DFT results

| Crystal | Case | Method | Remark | Result |
|---|---|---|---|---|
| amorphous HfO₂ with 6.7 OH groups/nm² | surface O atom (bonded to 3 Hf; 3.8 Å below the adsorbate-free surface's top heavy atom) beside reacted Al(NMe2)3 (turned into C6H19AlN3 (with H from the slab, on Hf and O)), coverage 0.84 per nm² | HSE06 ΔSCF on r2SCAN+rVV10 geometries | its lab check passed, but had no case like this; one small patch, and a learned potential made the glass; other products may be lower | core-level O 1s binding energy (from the vacuum level of the adsorbate-free surface, calibrated to one measured line) 534.34 eV; core-level O 1s binding-energy shift (relative to the substrate's own line) -0.01 eV |
| α-cristobalite SiO₂(101) with 4.9 Q³ silanols/nm² | surface O atom (bonded to Si, and to P of the adsorbate; 0.4 Å below the adsorbate-free surface's top heavy atom) beside the adsorbed product of the step O-H* + P(NMe2)3 → O-P(NMe2)2* + HNMe2, coverage 0.61 per nm² | r2SCAN ΔSCF on r2SCAN+rVV10 geometries | its lab check passed, but had no case like this; the product may have lower forms | core-level O 1s binding energy (from the vacuum level of the adsorbate-free surface, calibrated to one measured line) 538.03 eV; core-level O 1s binding-energy shift (relative to the substrate's own line) 0.06 eV; initial-state part of the O 1s shift (relative to the substrate's own line) 0.46 eV; final-state (screening) part of the O 1s shift (relative to the substrate's own line) -0.40 eV |